Relaxed structures from a DFT study of an N vacancy near the interface of Al2SiO5 on GaN(0001)

They can include metastable forms and reference structures, such as a clean host or a free molecule. Learned potentials proposed many of the starting structures, and made any amorphous part.

A reaction's end (Al30Ga75H5N74O76Si15, charge +2), relaxed in r2SCAN:
275
Lattice="11.4785 0 0 -0.4415 11.47 0 0.5053 -0.5656 23.5528" pbc="T T T"
N 3.594 0.923 0.029
N 7.248 8.603 0.04
N 1 10.133 0.041
N 0.473 1.665 0.058
N 2.701 3.963 0.079
N 8.081 5.55 0.075
N 10.291 7.842 0.057
N 9.389 10.871 0.072
Ga 8.468 0.725 0.482
Ga 5.394 1.496 0.477
Ga 7.576 3.732 0.538
Ga 3.641 7.524 0.504
Ga 5.862 9.833 0.537
Ga 10.69 3.007 0.633
Ga 4.512 4.512 0.568
Ga 1.419 5.291 0.613
Ga 9.885 6 0.591
Ga 6.703 6.821 0.603
Ga 0.592 8.325 0.638
Ga 2.825 10.551 0.561
Ga 2.245 2.196 0.671
Ga 8.95 9.079 0.703
Ga -0.326 11.381 0.7
N 8.483 0.686 2.477
N 5.408 1.446 2.473
N 7.605 3.735 2.516
N 3.619 7.546 2.522
N 5.863 9.875 2.529
N 2.297 2.192 2.608
N 10.697 2.977 2.59
N 4.514 4.492 2.552
N 1.431 5.289 2.577
N 9.833 6.035 2.563
N 6.729 6.798 2.574
N 0.569 8.324 2.584
N 8.964 9.097 2.631
N 2.764 10.616 2.559
N -0.341 11.379 2.63
Ga 6.73 0.194 3.136
Ga 3.657 0.939 3.143
Ga 5.842 3.231 3.148
Ga 4.951 6.279 3.15
Ga 4.092 9.317 3.099
Ga 0.532 1.701 3.235
Ga 8.919 2.467 3.16
Ga 2.754 3.996 3.18
Ga 11.148 4.763 3.2
Ga 8.056 5.517 3.164
Ga 1.889 7.051 3.217
Ga 10.283 7.806 3.214
Ga 7.18 8.574 3.156
Ga 0.993 10.106 3.186
Ga 9.357 10.896 3.208
N 6.734 0.18 5.123
N 3.646 0.941 5.149
N 8.93 2.46 5.129
N 5.838 3.227 5.123
N 8.055 5.517 5.137
N 4.946 6.287 5.127
N 7.19 8.565 5.137
N 4.091 9.331 5.121
N 0.545 1.691 5.193
N 2.747 3.98 5.153
N 11.147 4.757 5.156
N 1.874 7.056 5.176
N 10.283 7.826 5.176
N 0.99 10.114 5.18
N 9.378 10.889 5.169
Ga 5.882 9.837 5.627
Ga 2.766 10.617 5.564
Ga 6.711 6.777 5.738
Ga 11.58 -0.083 5.825
Ga 8.501 0.692 5.782
Ga 5.412 1.463 5.764
Ga 2.307 2.212 5.806
Ga 10.691 2.978 5.778
Ga 7.605 3.732 5.757
Ga 4.509 4.505 5.761
Ga 1.432 5.261 5.784
Ga 9.823 6.032 5.767
Ga 3.641 7.549 5.784
Ga 0.565 8.326 5.821
Ga 8.949 9.098 5.77
H 4.958 10.645 7.307
N 8.525 0.696 7.742
N 5.364 1.437 7.73
N 10.701 2.977 7.734
N 7.588 3.728 7.719
N 4.49 4.518 7.722
N 1.429 5.257 7.738
N 9.826 6.048 7.717
N 6.678 6.806 7.7
N 3.613 7.569 7.741
N 8.91 9.113 7.736
N 5.658 9.992 7.695
N 11.598 -0.106 7.797
N 2.311 2.171 7.782
N 0.579 8.376 7.783
Ga 8.047 5.527 8.307
Ga 6.783 0.303 8.414
Ga 0.517 1.699 8.406
Ga 8.948 2.495 8.386
Ga 5.804 3.263 8.372
Ga 2.748 3.998 8.406
Ga 11.144 4.759 8.364
Ga 4.927 6.278 8.415
Ga 1.86 7.027 8.401
Ga 10.273 7.828 8.368
Ga 7.214 8.504 8.373
Ga 9.365 10.872 8.444
Ga 3.622 0.907 8.451
Ga 3.917 9.275 8.528
Ga 1.006 10.141 8.514
N 8.055 5.561 10.229
N 6.713 0.242 10.297
N 8.94 2.498 10.342
N 5.799 3.268 10.312
N 11.153 4.761 10.31
N 1.878 7.049 10.327
N 10.286 7.827 10.299
N 7.103 8.588 10.263
N 3.628 0.899 10.399
N 0.49 1.695 10.362
N 2.73 4.003 10.369
N 4.918 6.264 10.365
N 4.039 9.299 10.424
N 9.302 10.859 10.415
N 0.974 10.174 10.507
Ga 2.269 2.21 10.906
Ga 7.586 3.804 10.864
Ga 9.816 6.045 10.864
Ga 6.696 6.78 10.903
Ga 5.826 9.899 10.908
Ga 8.447 0.726 11.004
Ga 5.394 1.479 10.966
Ga 10.69 3.015 10.999
Ga 1.414 5.295 10.988
Ga 0.563 8.315 10.961
Ga 8.887 9.026 11.011
Ga 11.476 -0.052 11.078
Ga 4.486 4.507 11.073
Ga 3.609 7.5 11.152
Ga 2.789 10.594 11.188
H 8.893 8.607 12.474
O 6.034 10.35 12.603
O 7.554 3.843 12.706
O 9.781 5.684 12.699
O 6.83 6.426 12.68
O 0.957 8.198 12.748
O 5.449 1.818 12.81
O 2.228 2.08 12.755
O 11.081 0.378 12.914
O 8.35 1.095 12.853
O 11.096 3.162 12.889
O 4.149 4.16 12.929
O 1.167 5.454 12.877
O 3.555 7.059 12.915
O 3.329 10.407 12.917
Al 7.109 2.272 13.429
Al 0.609 1.784 13.54
Al 11.114 4.835 13.518
Al 8.185 5.441 13.524
Al 3.857 2.233 13.63
Al 2.15 6.63 13.833
Al 9.501 0.181 13.916
O 8.136 10.093 14.027
Si 6.448 10.084 14.107
Si 0.543 8.823 14.185
Al 6.341 7.05 14.299
O 10.477 8.886 14.439
O 1.325 10.207 14.442
Si 2.869 10.783 14.409
Si 4.28 4.756 14.47
O 3.451 0.882 14.649
O 8.117 7.033 14.627
O 5.923 8.658 14.623
O 5.571 5.588 14.846
O 8.804 4.47 14.86
Al 8.833 8.631 14.871
O 7.115 2.423 15.093
O 2.955 5.509 15.122
O 1.145 7.543 15.081
O 6.462 -0.265 15.153
O 0.793 1.751 15.207
O 4.087 3.244 15.151
O 11.208 5.253 15.287
O 9.736 0.77 15.481
O 3.551 10.274 15.863
Si 9.774 4.76 16.049
O 8.633 9.236 16.436
Al 0.096 6.764 16.451
Al 1.072 0.852 16.596
Si 6.682 2.454 16.59
Al 5.618 -0.362 16.66
Al 3.64 2.417 16.787
O 5.315 1.536 16.851
O 10.113 3.386 16.893
O 0.762 10.602 16.884
Al 9.503 1.376 17.032
O 1.775 3.526 17.012
Al 2.781 5.059 17.001
O 9.69 6.127 16.96
O 6.626 3.911 17.229
O 2.699 0.996 17.319
O 1.462 6.2 17.434
O 11.153 8.173 17.39
Al 2.658 10.654 17.413
O 7.782 1.615 17.532
O 3.892 6.629 17.703
O 6.705 6.805 17.73
Al 0.241 3.259 17.751
O 4.025 3.908 17.762
Si 8.145 9.713 17.845
O 6.531 10.14 17.754
O 11.312 1.405 17.905
Si 0.387 9.442 17.973
O 9.367 -0.268 18.241
Al 8.425 6.751 18.234
O 2.022 9.075 18.202
O 4.215 10.824 18.226
Si 5.321 6.917 18.53
Al 2.413 7.349 18.455
Al 5.581 4.1 18.603
O 8.432 8.458 18.844
O 11.32 4.112 19.22
Al 5.447 10.081 19.224
O 11.241 10.198 19.22
Al 10.75 0.152 19.265
O 8.816 5.32 19.274
O 4.965 8.318 19.302
Al 7.541 1.723 19.384
O 9.161 2.549 19.462
O 6.206 2.82 19.641
O 5.394 5.601 19.557
Si 9.743 4.101 19.682
O 7.1 0.072 19.955
O 2.075 6.978 20.058
O 10.681 0.902 20.915
O 5.36 10.032 21.093
O 1.751 -0.37 21.304
O 1.42 2.564 21.297
O 10.096 3.824 21.312
O 2.337 4.722 21.292
O 9.397 7.295 21.295
O 6.364 7.494 21.348
O 7.659 1.952 21.35
O 4.615 2.597 21.419
O 2.942 9.052 21.371
O 8.056 9.863 21.352
Al 9.432 2.142 21.535
Si 6.243 2.927 21.503
Al 0.459 4.227 21.526
O 6.705 4.47 21.503
Al 5.679 5.87 21.491
O 0.296 6.023 21.467
Si 2.424 6.348 21.489
O 4.059 6.677 21.512
Al 4.621 8.433 21.498
O 0.239 8.648 21.453
Si 6.767 10.808 21.474
Al 7.942 8.14 21.676
Al 0.833 0.991 21.751
Al 3.054 3.2 21.777
Si 10.883 7.312 21.847
Si 1.527 9.592 21.808
H 4.049 0.362 22.561
H 8.552 4.992 22.607
H 9.898 10.23 22.605
N 7.188 -0.344 23.258
N 9.47 1.932 23.434
N 6.32 2.69 23.421
N 2.32 6.515 23.368
N 11.698 4.166 23.498
N 5.483 5.709 23.528
N 4.64 8.734 23.498

A reaction's end (Al30Ga75H5N74O76Si15, charge +2), relaxed in r2SCAN:
275
Lattice="11.4785 0 0 -0.4415 11.47 0 0.5053 -0.5656 23.5528" pbc="T T T"
N 3.592 0.93 0.035
N 7.247 8.611 0.034
N 1.001 10.141 0.041
N 0.471 1.673 0.056
N 2.698 3.971 0.079
N 8.079 5.562 0.071
N 10.287 7.851 0.057
N 9.385 10.876 0.068
Ga 8.467 0.734 0.48
Ga 5.394 1.502 0.477
Ga 7.577 3.743 0.53
Ga 3.641 7.534 0.509
Ga 5.861 9.838 0.536
Ga 10.685 3.017 0.626
Ga 4.511 4.524 0.56
Ga 1.415 5.302 0.608
Ga 9.881 6.01 0.592
Ga 6.702 6.834 0.609
Ga 0.587 8.332 0.637
Ga 2.825 10.557 0.565
Ga 2.243 2.203 0.669
Ga 8.943 9.085 0.708
Ga -0.331 11.386 0.692
N 8.481 0.695 2.472
N 5.407 1.453 2.479
N 7.606 3.75 2.505
N 4.514 4.508 2.541
N 3.619 7.559 2.526
N 5.861 9.882 2.517
N 2.292 2.203 2.613
N 10.689 2.99 2.58
N 1.425 5.306 2.569
N 9.83 6.045 2.562
N 6.729 6.815 2.577
N 0.564 8.333 2.582
N 8.954 9.104 2.634
N 2.764 10.625 2.569
N -0.348 11.384 2.62
Ga 6.732 0.186 3.137
Ga 3.654 0.949 3.132
Ga 5.844 3.249 3.129
Ga 4.103 9.327 3.113
Ga 0.514 1.708 3.213
Ga 8.912 2.476 3.155
Ga 2.753 4.021 3.158
Ga 11.144 4.774 3.197
Ga 8.053 5.532 3.165
Ga 4.955 6.293 3.152
Ga 1.887 7.065 3.216
Ga 10.276 7.817 3.216
Ga 7.168 8.593 3.187
Ga 0.986 10.115 3.18
Ga 9.351 10.901 3.207
N 6.74 0.174 5.109
N 8.92 2.468 5.122
N 5.844 3.255 5.098
N 2.746 4.021 5.127
N 8.055 5.532 5.135
N 4.952 6.296 5.127
N 4.094 9.341 5.124
N 3.638 0.968 5.182
N 0.516 1.698 5.168
N 11.148 4.764 5.153
N 1.873 7.075 5.177
N 10.278 7.836 5.178
N 7.164 8.596 5.153
N 0.98 10.125 5.17
N 9.374 10.892 5.165
Ga 2.761 10.602 5.55
Ga 5.47 1.485 5.705
Ga 2.251 2.278 5.73
Ga 11.568 -0.077 5.813
Ga 8.499 0.695 5.779
Ga 10.674 2.989 5.774
Ga 7.606 3.749 5.757
Ga 4.514 4.517 5.753
Ga 1.427 5.285 5.786
Ga 9.822 6.04 5.765
Ga 6.716 6.801 5.755
Ga 3.647 7.558 5.779
Ga 0.559 8.34 5.816
Ga 8.931 9.102 5.781
Ga 5.85 9.869 5.768
Ga 3.561 0.728 7.704
N 8.491 0.685 7.735
N 5.361 1.43 7.672
N 2.291 2.182 7.724
N 10.694 2.973 7.73
N 7.579 3.717 7.717
N 4.496 4.5 7.713
N 1.444 5.263 7.74
N 9.836 6.037 7.713
N 6.702 6.794 7.714
N 3.639 7.577 7.738
N 8.934 9.097 7.743
N 5.822 9.87 7.735
N 11.572 -0.094 7.791
N 0.601 8.385 7.784
Ga 6.711 0.201 8.342
Ga 8.049 5.521 8.303
Ga 0.516 1.703 8.398
Ga 8.93 2.474 8.373
Ga 5.794 3.223 8.365
Ga 2.761 3.979 8.393
Ga 11.153 4.754 8.359
Ga 4.956 6.253 8.401
Ga 1.89 7.04 8.403
Ga 10.268 7.816 8.36
Ga 7.174 8.562 8.365
Ga 9.329 10.868 8.432
Ga 4.186 9.23 8.497
Ga 0.888 10.13 8.552
H 3.666 0.622 9.713
N 8.067 5.539 10.226
N 6.712 0.223 10.257
N 8.945 2.484 10.331
N 5.801 3.236 10.31
N 11.165 4.745 10.306
N 1.892 7.036 10.328
N 10.299 7.804 10.289
N 7.137 8.564 10.303
N 0.504 1.685 10.357
N 2.741 3.981 10.36
N 4.935 6.239 10.354
N 4.069 9.289 10.401
N 9.313 10.851 10.406
N 0.988 10.157 10.515
N 3.635 0.848 10.708
Ga 2.253 2.22 10.947
Ga 7.593 3.788 10.856
Ga 9.823 6.026 10.856
Ga 6.716 6.766 10.896
Ga 5.867 9.888 10.926
Ga 8.445 0.713 10.975
Ga 5.461 1.458 11.018
Ga 10.688 3.004 10.994
Ga 1.424 5.28 10.982
Ga 0.561 8.282 10.961
Ga 8.91 9.01 11.014
Ga 11.475 -0.055 11.085
Ga 4.499 4.487 11.071
Ga 3.631 7.473 11.135
Ga 2.798 10.468 11.296
H 9.022 8.65 12.488
O 5.999 10.434 12.608
O 7.578 3.835 12.699
O 9.786 5.69 12.697
O 6.825 6.396 12.674
O 0.94 8.202 12.749
O 8.364 1.089 12.835
O 5.485 1.83 12.844
O 2.208 2.129 12.791
O 11.092 0.37 12.919
O 11.08 3.156 12.889
O 4.155 4.139 12.928
O 1.165 5.447 12.871
O 3.556 7.021 12.896
O 3.331 10.154 12.995
Al 7.144 2.275 13.441
Al 11.111 4.832 13.514
Al 8.188 5.438 13.516
Al 0.598 1.791 13.556
Al 3.865 2.215 13.633
Al 2.155 6.614 13.83
Al 9.498 0.167 13.904
O 8.119 10.082 14.008
Si 6.429 10.09 14.097
Si 0.529 8.807 14.195
Al 6.325 7.032 14.282
Si 2.867 10.701 14.433
Si 4.275 4.734 14.469
O 10.467 8.855 14.473
O 1.296 10.198 14.474
O 3.478 0.803 14.557
O 8.099 7.026 14.622
O 5.902 8.648 14.558
O 5.561 5.572 14.847
O 8.807 4.469 14.853
Al 8.811 8.621 14.866
O 7.148 2.405 15.106
O 2.953 5.494 15.122
O 1.15 7.528 15.076
O 6.458 -0.288 15.177
O 0.795 1.759 15.222
O 4.071 3.219 15.154
O 11.21 5.246 15.286
O 9.739 0.755 15.471
O 3.541 10.248 15.901
Si 9.774 4.756 16.045
Al 0.091 6.762 16.45
O 8.595 9.232 16.427
Al 1.069 0.846 16.6
Si 6.686 2.45 16.595
Al 5.61 -0.361 16.68
Al 3.634 2.439 16.815
O 5.311 1.542 16.853
O 10.112 3.38 16.886
O 0.76 10.605 16.912
Al 9.499 1.363 17.023
O 1.789 3.526 17.031
Al 2.784 5.071 17.006
O 9.689 6.124 16.954
O 6.635 3.91 17.226
O 2.705 0.998 17.299
O 1.46 6.204 17.435
O 11.151 8.172 17.392
Al 2.651 10.655 17.439
O 7.783 1.61 17.539
Al 0.24 3.256 17.745
O 3.888 6.639 17.704
O 6.699 6.81 17.726
O 4.037 3.929 17.765
Si 8.132 9.712 17.843
O 6.519 10.143 17.767
O 11.31 1.402 17.906
Si 0.379 9.437 17.991
O 9.366 -0.273 18.23
Al 8.422 6.752 18.228
O 2.013 9.077 18.226
O 4.207 10.842 18.25
Si 5.318 6.927 18.531
Al 2.408 7.352 18.46
Al 5.596 4.115 18.602
O 8.431 8.458 18.84
O 11.316 4.118 19.206
Al 5.441 10.089 19.237
O 11.222 10.189 19.235
Al 10.741 0.151 19.266
O 8.81 5.321 19.269
O 4.96 8.326 19.304
Al 7.539 1.729 19.388
O 9.159 2.553 19.466
O 6.205 2.829 19.64
O 5.397 5.612 19.558
Si 9.742 4.106 19.677
O 7.098 0.08 19.96
O 2.072 6.979 20.061
O 10.678 0.906 20.913
O 5.359 10.039 21.101
O 1.751 -0.363 21.302
O 1.417 2.57 21.294
O 10.098 3.832 21.307
O 2.335 4.728 21.296
O 9.396 7.302 21.29
O 6.362 7.504 21.346
O 8.055 9.87 21.349
O 7.656 1.961 21.351
O 4.612 2.599 21.419
O 2.942 9.059 21.368
Al 9.43 2.15 21.528
Si 6.24 2.933 21.503
Al 0.457 4.235 21.529
O 6.699 4.476 21.503
Al 5.679 5.879 21.494
O 0.292 6.029 21.468
Si 2.424 6.354 21.492
O 4.058 6.683 21.511
Al 4.619 8.439 21.502
O 0.24 8.654 21.454
Si 6.767 10.815 21.478
Al 0.83 0.997 21.748
Al 7.942 8.147 21.674
Al 3.051 3.205 21.777
Si 10.88 7.32 21.847
Si 1.527 9.599 21.807
H 4.047 0.367 22.565
H 8.549 5.009 22.603
H 9.889 10.231 22.601
N 7.187 -0.337 23.259
N 9.468 1.94 23.427
N 6.318 2.697 23.421
N 2.319 6.525 23.368
N 11.695 4.175 23.496
N 5.483 5.721 23.527
N 4.637 8.741 23.497

A reaction's end (Al30Ga75H5N74O76Si15, charge +2), relaxed in r2SCAN:
275
Lattice="11.4785 0 0 -0.4415 11.47 0 0.5053 -0.5656 23.5528" pbc="T T T"
N 3.588 0.91 0.034
N 7.239 8.593 0.032
N 0.994 10.122 0.042
N 0.467 1.656 0.055
N 2.697 3.951 0.067
N 8.067 5.539 0.07
N 10.279 7.831 0.052
N 9.38 10.862 0.07
Ga 8.46 0.714 0.493
Ga 5.389 1.484 0.479
Ga 7.567 3.721 0.539
Ga 3.637 7.514 0.496
Ga 5.857 9.824 0.537
Ga 10.684 2.997 0.63
Ga 4.506 4.502 0.563
Ga 1.409 5.274 0.595
Ga 9.874 5.981 0.572
Ga 6.696 6.816 0.607
Ga 0.581 8.31 0.628
Ga 2.819 10.538 0.565
Ga 2.239 2.186 0.665
Ga 8.935 9.071 0.7
Ga -0.336 11.372 0.695
N 8.473 0.672 2.486
N 5.404 1.432 2.475
N 7.594 3.722 2.514
N 4.508 4.481 2.547
N 9.818 6.01 2.543
N 3.621 7.537 2.512
N 5.856 9.87 2.52
N 2.288 2.182 2.603
N 10.689 2.961 2.588
N 1.423 5.268 2.558
N 6.723 6.798 2.575
N 0.555 8.302 2.576
N 8.943 9.092 2.626
N 2.755 10.602 2.572
N -0.351 11.368 2.625
Ga 3.651 0.937 3.134
Ga 5.833 3.218 3.149
Ga 4.95 6.268 3.15
Ga 4.101 9.303 3.101
Ga 6.721 0.174 3.158
Ga 0.525 1.689 3.234
Ga 8.909 2.454 3.161
Ga 2.749 3.986 3.173
Ga 11.139 4.75 3.188
Ga 8.041 5.506 3.158
Ga 1.892 7.027 3.181
Ga 10.249 7.784 3.179
Ga 7.159 8.577 3.186
Ga 0.973 10.088 3.165
Ga 9.349 10.884 3.216
N 6.725 0.17 5.138
N 3.631 0.931 5.149
N 8.921 2.447 5.128
N 5.824 3.212 5.122
N 2.745 3.969 5.146
N 11.141 4.743 5.145
N 8.032 5.503 5.128
N 4.944 6.278 5.126
N 1.886 7.021 5.135
N 10.233 7.795 5.13
N 4.087 9.322 5.124
N 0.543 1.675 5.197
N 7.152 8.585 5.154
N 0.969 10.076 5.176
N 9.384 10.877 5.179
Ga 2.753 10.599 5.46
Ga 9.798 6.004 5.748
Ga 0.531 8.251 5.688
Ga 11.585 -0.099 5.838
Ga 8.496 0.677 5.792
Ga 5.405 1.443 5.769
Ga 2.302 2.208 5.804
Ga 10.68 2.966 5.767
Ga 7.592 3.719 5.754
Ga 4.508 4.498 5.758
Ga 1.428 5.242 5.773
Ga 6.707 6.786 5.751
Ga 3.638 7.541 5.767
Ga 8.924 9.086 5.771
Ga 5.839 9.86 5.774
N 0.484 8.157 7.64
N 8.524 0.668 7.75
N 5.37 1.438 7.729
N 10.68 2.983 7.724
N 7.582 3.709 7.715
N 4.495 4.515 7.722
N 1.428 5.266 7.729
N 9.794 5.998 7.696
N 6.694 6.8 7.713
N 3.624 7.585 7.73
N 8.927 9.099 7.735
N 5.793 9.879 7.742
N 0.164 -0.105 7.826
N 2.305 2.212 7.788
H 0.502 9.154 7.829
Ga 8.026 5.51 8.306
Ga 10.185 7.761 8.35
Ga 6.738 0.199 8.357
Ga 0.496 1.758 8.406
Ga 8.928 2.469 8.382
Ga 5.815 3.255 8.373
Ga 2.752 4.027 8.411
Ga 11.138 4.762 8.357
Ga 4.952 6.269 8.408
Ga 1.894 7.025 8.392
Ga 7.16 8.573 8.362
Ga 3.666 1.003 8.472
Ga 4.159 9.234 8.516
Ga 9.387 10.852 8.452
Ga 1.35 10.709 8.69
N 8.072 5.562 10.23
N 6.724 0.242 10.27
N 8.953 2.502 10.34
N 5.813 3.282 10.315
N 11.167 4.774 10.304
N 1.89 7.083 10.307
N 10.307 7.832 10.267
N 7.148 8.58 10.298
N 3.651 0.936 10.431
N 0.507 1.717 10.365
N 2.74 4.034 10.376
N 4.932 6.277 10.362
N 4.081 9.318 10.417
N 9.328 10.865 10.422
N 1.028 10.25 10.546
Ga 2.281 2.245 10.926
Ga 7.604 3.81 10.866
Ga 9.831 6.057 10.861
Ga 6.719 6.787 10.903
Ga 0.575 8.364 10.906
Ga 5.882 9.904 10.926
Ga 8.453 0.727 10.985
Ga 5.437 1.488 10.969
Ga 10.695 3.033 11.002
Ga 1.42 5.328 10.983
Ga 8.918 9.024 11.018
Ga 11.476 -0.023 11.107
Ga 4.504 4.524 11.078
Ga 3.624 7.52 11.139
Ga 2.862 10.612 11.236
H 9.031 8.636 12.487
O 6.05 10.408 12.613
O 7.577 3.844 12.708
O 9.792 5.697 12.695
O 6.838 6.414 12.681
O 0.907 8.261 12.696
O 8.371 1.101 12.844
O 5.472 1.825 12.815
O 2.24 2.1 12.771
O 11.099 0.396 12.933
O 11.112 3.179 12.89
O 4.17 4.168 12.935
O 1.176 5.477 12.872
O 3.55 7.078 12.9
O 3.379 10.373 12.952
Al 7.133 2.274 13.429
Al 11.124 4.854 13.517
Al 8.199 5.443 13.522
Al 0.621 1.806 13.555
Al 3.879 2.231 13.633
Al 2.187 6.605 13.849
Al 9.511 0.19 13.917
O 8.153 10.096 14.021
Si 6.464 10.096 14.108
Si 0.553 8.833 14.16
Al 6.358 7.053 14.294
O 1.346 10.208 14.447
Si 2.89 10.775 14.428
Si 4.309 4.748 14.48
O 10.5 8.888 14.491
O 3.468 0.877 14.645
O 8.131 7.039 14.622
O 5.929 8.662 14.591
O 8.826 4.475 14.858
O 5.588 5.595 14.856
Al 8.847 8.635 14.872
O 1.17 7.545 15.041
O 7.135 2.423 15.093
O 2.977 5.498 15.127
O 6.486 -0.27 15.175
O 0.81 1.773 15.221
O 4.112 3.237 15.155
O 11.22 5.27 15.284
O 9.749 0.78 15.483
O 3.568 10.277 15.883
Si 9.788 4.773 16.053
Al 0.111 6.785 16.427
O 8.613 9.239 16.433
Al 1.087 0.873 16.608
Si 6.7 2.452 16.59
Al 5.633 -0.365 16.677
Al 3.67 2.417 16.793
O 5.333 1.535 16.855
O 10.126 3.406 16.908
O 0.78 10.623 16.891
Al 9.513 1.37 17.04
O 1.774 3.544 17.037
Al 2.788 5.064 17.013
O 9.696 6.14 16.959
O 6.642 3.909 17.228
O 2.716 1.011 17.327
O 1.471 6.22 17.419
O 11.166 8.191 17.366
Al 2.668 10.667 17.427
O 7.792 1.609 17.533
O 3.895 6.627 17.705
O 6.708 6.808 17.732
Al 0.244 3.27 17.775
O 4.04 3.911 17.758
Si 8.146 9.711 17.849
O 6.531 10.137 17.767
O 11.318 1.411 17.915
Si 0.397 9.452 17.966
O 9.372 -0.271 18.241
Al 8.43 6.75 18.231
O 2.029 9.084 18.205
O 4.222 10.837 18.243
Si 5.324 6.917 18.532
Al 2.419 7.358 18.453
Al 5.596 4.1 18.601
O 8.442 8.456 18.844
Al 5.447 10.08 19.235
O 11.243 10.196 19.217
Al 10.752 0.15 19.269
O 11.324 4.106 19.258
O 8.814 5.313 19.268
O 4.959 8.316 19.302
Al 7.544 1.715 19.386
O 9.163 2.541 19.457
O 6.208 2.813 19.636
O 5.399 5.598 19.556
Si 9.732 4.093 19.69
O 7.101 0.065 19.961
O 2.071 6.971 20.05
O 10.676 0.896 20.919
O 5.357 10.026 21.1
O 1.747 -0.379 21.304
O 7.657 1.947 21.349
O 1.419 2.55 21.284
O 10.074 3.818 21.32
O 2.332 4.711 21.278
O 9.391 7.284 21.287
O 6.357 7.487 21.343
O 4.612 2.584 21.41
O 2.937 9.044 21.369
O 8.053 9.853 21.352
Al 9.427 2.132 21.545
Si 6.238 2.917 21.501
Al 0.451 4.216 21.495
O 6.698 4.46 21.499
Al 5.674 5.862 21.491
O 0.293 6.016 21.462
Si 2.417 6.338 21.481
O 4.053 6.668 21.506
Al 4.615 8.425 21.498
O 0.233 8.64 21.451
Si 6.766 10.8 21.48
Al 0.831 0.983 21.75
Al 7.936 8.13 21.673
Al 3.05 3.189 21.766
Si 10.876 7.304 21.843
Si 1.522 9.583 21.807
H 4.045 0.345 22.564
H 8.525 4.977 22.602
H 9.883 10.225 22.603
N 7.184 -0.353 23.261
N 9.461 1.919 23.44
N 6.313 2.678 23.418
N 2.314 6.503 23.36
N 11.691 4.151 23.48
N 5.479 5.699 23.523
N 4.633 8.725 23.496
